Simulation summary

compound; symmetry; case; theory; remark; result
Nb3Au; Pm-3n; -; optB88-vdW; -; density of states within about 0.4 eV of the Fermi energy 1.190 states/eV per atom
ZnCu2Sr2O2S2; #139; (100) surface plane, d_slab = 6.0 Å; DFT-HSE06; -; theoretical minimum direct band gap 1.608 eV
GaIn2Sb3; #8; Sb_i^0, cell size N_atoms = 30; DFT-r2SCAN; -; max. displacement of host atoms 1.532 angstrom
TiCl3; #15; free-standing 2D crystal, thickness of 2 layers; DFT-r2SCAN; -; magnetization M 0.2 Bohr magnetons per atom
PtHfGe; #189; (10-10) surface plane, d_slab = 11.6 Å; DFT-r2SCAN; -; density of states within about 0.2 eV of the Fermi energy 0.611 states/eV per atom
AlZn3Pd4Sr2; #115; Vac_Pd^0 (site 1 of 3), supercell size: 30 atoms, reference: pure elements; DFT-PBEsol; -; defect formation enthalpy ΔHf 1.5 eV
NiYb2BaO5; #71; (100) surface plane, d_slab = 5.5 Å; optPBE-vdW; doubtful: it includes the strain energy of another functional's geometry; specific surface energy 1.5 J m-2
Ga6NiCo5; #65; (010) surface plane, d_slab = 12.0 Å; HISS; -; magnetization M 0.6 Bohr magnetons per atom
dhcp FeH; P63/mmc; (11-20) surface, 6.5 Å film; r²SCAN+rVV10; -; "density of states within about 0.2 eV of the Fermi energy 0.325 states/eV per atom; near-EF spin polarization -51.59 %; largest local magnetic moment (spin contribution) 2.720 μ_B"
Al3Ga2InP6; #146; -; PET-OMAD-S+D3(BJ) (machine-learned potential); -; volume per atom 21 Å^3/atom
PdNaKS2; #36; Vac_Pd^0, supercell size: 50 atoms, reference: pure elements; DFT-PBEsol; -; defect formation enthalpy ΔHf 3.0 eV
YRh3P; I4mm; -; SG4; -; density of states within about 0.2 eV of the Fermi energy 0.562 states/eV per atom
Al6As5Sb; #21; Vac_As^0 (site 2 of 3), cell size N_atoms = 24; DFT-PBEsol; doubtful; "M_tot per cell 0.339 μ_B; largest local magnetic moment (spin contribution) 0.036 μ_B"
GeP; -; Ge_P^0 in a sheet, cell size N_atoms = 48; DFT-r2SCAN; doubtful: a missing or small moment may come from starting with too little spin, or none; "theoretical max. energy gap near EF 1.458 eV; theoretical occupied-unoccupied gap 0.000 eV"
NiIr9Cr2; #123; Ni_Cr^0, supercell size: 48 atoms, reference: pure elements; PET-OMat-S (machine-learned potential); -; defect formation enthalpy ΔHf 1.1 eV
GaAlAs2; Imm2; (100) surface, 5.6 Å film; DFT-PBEsol; -; specific surface energy 0.5 J m-2
ZrPdNiSn; F-43m; Ta substituting for Zr, 1 in 8; SOGGA; -; density of states within about 0.4 eV of the Fermi energy 0.497 states/eV per atom
Ga2PtHf2; #12; -; DFT-PBEsol; -; lowest q = 0 optical phonon frequency ν_opt (minus sign if imaginary) 66.54 1/cm
Sr2Ba4N3H3; #12; -; DFT-PBEsol; -; volume per atom 21 Å^3/atom
Ga8AsP3Sb4; #12; -; DFT-r2SCAN; -; "mean interatomic distance between phosphorus and its 6 nearest neighbouring atoms 2.556 angstrom; mean interatomic distance between arsenic and its 6 nearest neighbouring atoms 2.614 angstrom"
Ir5Nb3Ta; #44; -; MACE-MPA-0 (machine-learned potential); -; formation enthalpy -0.5 eV per atom
Hf2PtNiSi2; R3m; (11-20) surface, 10.4 Å film; PET-OMat-S+D3(BJ) (machine-learned potential); -; specific surface energy 2.5 J m-2
In3ZnPd4Ba2; #21; Vac_Ba^0, supercell size: 30 atoms, reference: pure elements; optB88-vdW; doubtful: it includes the strain energy of another functional's geometry; defect formation enthalpy ΔHf 2.7 eV
WAs; #109; -; r²SCAN+rVV10; doubtful: it includes the strain energy of another functional's geometry; formation enthalpy 0.1 eV per atom
Ni2VSi3; #160; Si_Ni^0 (next to 5 Si and 3 V), supercell size: 24 atoms, reference: pure elements; rev-vdW-DF2; doubtful: it includes the strain energy of another functional's geometry; defect formation enthalpy ΔHf 2.0 eV
WTa2B2; -; (100)-cut slab, ~12 Å thick, indexed on the ordered crystal's axes, outermost Ta replaced by Ti; DFT-r2SCAN; -; density of states within about 0.2 eV of the Fermi energy 0.470 states/eV per atom
TaW4S9Te; R3m; -; vdW-DF3-opt2; -; density of states within about 0.4 eV of the Fermi energy 0.166 states/eV per atom
Ga6AsP4Sb; P1; -; PBE0; -; theoretical bandgap 1.8 eV
HfTeH2; #160; (11-20) surface plane, d_slab = 10.6 Å; DFT-r2SCAN; -; CBM depth below vacuum 3.8 eV
Cu4Sb4SeS3Te4; #6; -; HSE06+D3(BJ); -; theoretical bandgap 0.8 eV
K2VCl3F; Immm; (010) surface, 4.9 Å film; PBEsol+SOC; "not the ground state; doubtful: it includes the strain energy of another functional's geometry"; specific surface energy 0.3 J m-2
Al2NbHf3; #164; (11-20) surface plane, d_slab = 9.5 Å; DFT-r2SCAN; -; work function Φ 4.4 eV